Calculated properties

Neutral Zn on the Pt site (3-fold site) in Sr₃Pt₄Zn₄ (Immm, no. 71) (33-atom supercell) was studied in GAM, where its mean density of states in a window of roughly ±0.4 eV centred on E_F equals 0.382 states/eV per atom.